| Crystal | Space group | Case | Method | Remark | Result |
|---|---|---|---|---|---|
| loss of one H atom from adsorbed Hf(NH3)F to the Hf/N-terminated HfN(100) surface, leaving Hf(NH2)F* and H* | - | - | harmonic transition-state theory on RPBE//rev-vdW-DF2 | the barrier may be too low, as DFT didn't follow the whole path | log10 kf(200 °C) in s⁻¹ 11.8; log10 kf(300 °C) in s⁻¹ 11.9; log10 kf(400 °C) in s⁻¹ 12.0; log10(k_rev/s⁻¹) at 300 °C, per site at unit coverages -2.9 |
| interstitial-type O defect near the boundary of non-crystalline HfO2 on non-crystalline Al2O3 | - | site in a-Al2O3 at 1.5 Å from interface no. 1, bound to 2 O in the +2 state and to 2 Al plus 1 Hf in the -2 state | r2SCAN meta-GGA | one site in one model; not converged with the cell's size; the same calculation in HSE06 missed its lab check | (0/-2) charge transition level above the VBM of amorphous HfO2 1.15 eV |
| Ge | - | Cr_{Ge} defect, at the measured lattice, charge 0, spin 1, about Td symmetry, nucleus: Ge with 4 Ge at 2.45 Å, 6.21 Å from the atom with the most spin, mean of 12 alike | HSE06 hybrid DFT | may be spin-contaminated | Voronoi spin population of the atom -0.019 electrons; atomic s spin population ρs (PAW sphere) -0.002 electrons; PAW-sphere p spin population of the atom -0.011 electrons |
| methylated silica glass (SiCOH) with three Si atoms per methyl group (simulation cell Si30C10O55H30) | - | reaction Si-O + CH3OH → Si-OCH3 + H-O of one molecule with one Si-O bond, minimum encountered when sampling such bonds | r2SCAN on r2SCAN+rVV10 geometries | barely checked against measurements; the glass is a bond-switching model; probably about 0.2 eV too low, to judge by coupled cluster on molecules | saddle-point energy (isolated molecule + pristine glass taken as zero) 0.57 eV |
| slab model of the orthorhombic Pca21 ZrO2 (011) surface (free-standing, 8 cation layers) | - | top and bottom surfaces each losing 3 O per 38 Å² cell and gaining 2 F per O lost, polar direction c | r2SCAN+rVV10 | not checked against measurements | expansion (+) or contraction (−) of the 1–2 cation layer spacing relative to bulk (numbering starts at the face the polarization points toward) -11.0 %; expansion (+) or contraction (−) of the 2–3 cation layer spacing relative to bulk (numbering starts at the face the polarization points toward) 8.2 %; expansion (+) or contraction (−) of the 3–4 cation layer spacing relative to bulk (numbering starts at the face the polarization points toward) 1.6 %; expansion (+) or contraction (−) of the 4–5 cation layer spacing relative to bulk (numbering starts at the face the polarization points toward) 1.6 %; expansion (+) or contraction (−) of the 5–6 cation layer spacing relative to bulk (numbering starts at the face the polarization points toward) -1.4 %; expansion (+) or contraction (−) of the 6–7 cation layer spacing relative to bulk (numbering starts at the face the polarization points toward) 9.9 % |
| a free-standing (0001) film of 7 cation layers cut from wurtzite (P63mc) AlN | - | 2×2 cell, with 3 × (OH⁻ added on the positive face and H⁺ added on the negative face), doped with 1 Lu for Al per 33 Å² cell, dopants in the outermost cation layer at the polarization's negative face | r2SCAN+rVV10 | not checked against measurements | solution energy (taking up rock-salt LuN and giving off wurtzite AlN) 2.220 eV per Lu |
| amorphous In-Ga mixed oxide with a molar In-to-Ga ratio of 3:1 | - | O atom (of a hydroxyl; neighbours In at 2.24 Å (which has 6 O), In at 2.40 Å (6 O), In at 2.47 Å (6 O); H at 0.977 Å; 0.98 Å from the defect) at interstitial H (charge +1; as a hydroxyl; nearest metals In at 2.4 Å, In at 2.6 Å, In at 2.6 Å, In at 2.8 Å and In at 2.9 Å), 1 eV line broadening, absolute energy scale set by the measured peak of ZnO | r2SCAN with half a core hole | not checked against measurements; a learned potential made the glass | O K-edge σ_abs at peak 1 of 3 0.76 Mb; σ_peak (O K-edge, 2nd of 3 peaks) 1.23 Mb; O K-edge XANES peak cross-section (peak 3 of 3) 1.13 Mb |
| CH4* decomposition into CH3* and H* on ruthenium (10-15) precovered with 7.4 CH3 nm⁻² | - | lateral cell area: 1.35 nm² | rev-vdW-DF2 | this method missed its lab check on clean surfaces' barriers | energy barrier for the surface reaction from the adsorbed initial state 1.03 eV; reverse barrier referenced to the products adsorbed separately 0.50 eV; TS energy vs. gas-phase reactant 0.83 eV; ΔEa,app (covered − clean), with gas-phase reference states 0.63 eV |
| Na2Si2O5 (amorphous) | - | reaction Si-O + HF → Si-F + H-O of one molecule with one Si-O bond, site selected as typical, Si–O distance 1.64 Å, first shell of 4 O for the attacked Si and 2 Si for the leaving O, Si–O–Si = 130° | r2SCAN+rVV10 | this method missed its lab check on reaction energies; a learned potential made the glass; other bonds change too; the search is unsure in glasses with a metal | ΔrE relative to the infinitely separated molecule and glass, negative if exoergic 0.10 eV |
| ZrHfO4 | Pc | (Mg_{Hf} + F_{O}) complex, polar orthorhombic phase, Hf and Zr in alternate (001) planes, charge 0, spin 1/2, on the O site with 1 Hf and 2 Zr at a mean 2.11 Å, about C1 symmetry, nucleus: O with 2 Zr at 2.05 to 2.15 Å and 1 Hf at 2.13 Å, 2.78 Å from the atom with the most spin | HSE06 hybrid DFT | this charge is never the stable one | ¹⁷O A_iso -5.33 MHz; axial component of the ¹⁷O hyperfine tensor, (A∥ − A_iso)/2 -3.96 MHz; ¹⁷O NQCC 2.19 MHz; electric field gradient asymmetry parameter 0.70; Voronoi spin population of the atom 0.020 electrons; atomic s spin population ρs (PAW sphere) 0.001 electrons |
| single Na adatom on Si(100)-(2×1), with one OH and one H on each dimer, and every OH on the same side of the row | - | - | r2SCAN+rVV10 | may depend on the cell and k-mesh | shortest interatomic distance to O at the top of the lowest hopping barrier 2.24 Å; adatom height at the transition state of the easiest hop, relative to the clean surface's outermost atom -1.28 Å; Bader charge at the transition state for the most favourable hop 0.89 e; unsigned Hirshfeld spin moment of the adatom in the transition state for the easiest hop 0.00 μB |
| β-Ga2O3 | C2/m | Fe on Ga's site next to In on Ga's site, charge 0, spin 5/2, on the Ga site with 6 O at a mean 2.00 Å and the Ga site with 6 O at a mean 2.00 Å, about C1 symmetry, nucleus: Ga with 4 O at 1.82 to 1.85 Å, 3.35 Å from the atom with the most spin | r2SCAN on HSE06 geometries | the isotropic part lacks core polarization; in a test radical the isotropic part was over 25% off the all-electron value | ⁶⁹Ga isotropic hyperfine coupling 9.18 MHz; axial hyperfine coupling constant b of ⁶⁹Ga (with A∥ = a + 2b) 0.96 MHz |
| reconstructed amorphous SiO2 with F | - | one impact of a neutral 5 eV Cl atom, perpendicular impact on a slab at 0 K, lateral offsets of 0.56 Å from F lying 1.4 Å below the uppermost host atom and 0.92 Å from Si lying 2.3 Å below it, depth negative above that atom | r2SCAN molecular dynamics | one trajectory, not a mean; a learned potential made the glass | projectile depth at 1.3 fs -1.83 Å; projectile depth at 13.3 fs -1.20 Å; projectile depth at 25.5 fs -0.57 Å; projectile depth at 36.1 fs -0.14 Å; projectile depth at 44.8 fs 0.06 Å; projectile depth at 82.2 fs 0.64 Å |
| SiH4* → SiH3* + H*, Co/Si-terminated CoSi(100), 1.3 iPr-amd nm⁻² precoverage | - | 1.56 nm² cell, iPr-amd: N,N'-diisopropylacetamidinate | RPBE//rev-vdW-DF2 | the saddle has no imaginary mode on a rigid slab; the saddle is mainly another motion than the bond's breaking | reverse barrier referenced to the products adsorbed separately 0.51 eV; TS energy vs. gas-phase reactant -0.24 eV |
| adsorbate-free Pt(111) surface | - | ordered monolayer of the thiol C10H5F17S (R-SH → RS* + ½ H2, R = 1H,1H,2H,2H-perfluorodecyl), 2.5 × 10¹⁴ molecules/cm², 1 per cell | optB88-vdW on rev-vdW-DF2 geometries | not checked against measurements; noisy by about 0.05 eV | bare-surface work function Φ0 6.00 eV |
| bare Co(0001) slab | - | surface Co atom (bonded to 9 Co, and to Mo of the adsorbate; level with the adsorbate-free surface's top heavy atom; one of 2 alike) beside the adsorbed product of the step MoCl3* → MoCl2* + Cl* (earlier: MoCl5 dissociates at its bond to Cl, then the fragment gives Cl to the face), surface coverage 1.19 nm⁻² | r2SCAN ΔSCF on r2SCAN+rVV10 geometries | its lab check passed, but had no case like this; the product may have lower forms; about the mean of a spin-split line | EB(Co 2p3/2) − EB(substrate Co 2p3/2) 0.26 eV; initial-state Co 2p3/2 chemical shift referenced to the substrate signal 0.13 eV; final-state relaxation term in BE(Co 2p3/2) − BE(substrate Co 2p3/2) 0.13 eV |
| ZnO:Pb (P63mc, [Pb] = 1.2×10²¹ cm⁻³, 2.78% of Zn sites) | - | periodic charge-neutral doping, pristine r2SCAN lattice constants, SOC not included | r2SCAN meta-GGA | not checked against measurements | conduction-band velocity normalised to the undoped value, after correction for supercell folding, at the energy to which one electron per dopant would fill the band 0.93; unfolded conduction-band spectral weight at the Fermi level expected for one electron per dopant 80 %; Pb contribution to the conduction band at the energy reached by filling it with one electron per dopant 3.4 %; projection of the pristine host conduction band onto the atom the dopant replaces, at the Fermi energy assuming one electron per dopant 1.2 % |
| reaction WH2Cp2(g) + 10 O2(g) → W(s) + 10 CO2(g) + 6 H2(g) | - | - | ωB97M-V with measured sublimation enthalpies | this method missed its lab check | ΔrH(298 K) -42.71 eV |
| amorphous Ga-Zn mixed oxide with a molar Ga-to-Zn ratio of 1:1 | - | O atom (bonded to 4 Zn; 3.50 Å from the defect) at interstitial H (charge -1; as a hydroxyl; nearest metals Zn at 2.6 Å, Ga at 2.6 Å, Zn at 2.7 Å, Zn at 2.8 Å and Ga at 2.9 Å) | r2SCAN meta-GGA | such values missed their lab check; a learned potential made the glass; metals trap two of the electrons | ¹⁷O quadrupole coupling C_Q (eQV_zz/h) -0.70 MHz; quadrupolar asymmetry parameter ηQ 0.23 |
| Si2H6(a) → SiH3SiH2(a) + H(a) on Si-terminated Mo3Si(110) predosed to a coverage of 7.4 Br atoms/nm² | - | lateral cell area: 1.35 nm² | optB88-vdW//rev-vdW-DF2 | not checked against measurements; the layer rearranges into a higher form than its reference, and a lower one may exist; an adsorbed state may be short-lived | ΔrE for separately adsorbed species 0.39 eV |
| gas-phase dissociative electron attachment e⁻ + AlCl2(iPr-amd) → AlCl2 + iPr-amd⁻ | - | iPr-amd: N,N'-diisopropylacetamidinato | ωB97M-V//ωB97X-D3(BJ) | not checked against measurements | 0 K thermochemical limit for the reaction 3.62 eV |
| entrance-channel complex of the gas-phase Nb(CH3)3Cl2 + BH3 → NbH(CH3)2Cl2 + BH2CH3 exchange reaction | - | total electron spin 0 | PW6B95-D3(BJ)//ωB97X-D3(BJ) | not checked against measurements | enthalpy at 298 K with respect to the infinitely separated reactants -96.3 kJ/mol |
| fluorinated monoclinic HfO2(-111) with 18.3 × 10¹⁴ F atoms/cm² | - | one impact of a neutral 50 eV Ar atom, θ = 0°, impact point 0.1 Å from the uppermost Hf atom, impact parameter 0.54 Å to an F at +1.8 Å and 0.10 Å to an Hf at 0 Å relative to the top, Ts = 0 K | r2SCAN molecular dynamics | the total energy wasn't well conserved; one trajectory, not a mean | maximum O recoil energy in the slab 2.12 eV; maximum Hf recoil energy in the slab 4.33 eV; maximum F recoil energy in the slab 26.96 eV |
| bare rutile TiO2(110) | - | reaction NH3 → NH2* + H* (dissociative adsorption), 1.15 nm² cell | RPBE//r2SCAN+rVV10 | r2SCAN+rVV10 missed its lab check on barriers; sensitive to the slab's thickness | activation barrier from the adsorbed state 0.85 eV; ETS − E(separated reactants) 0.15 eV; barrier for the reverse reaction 0.09 eV |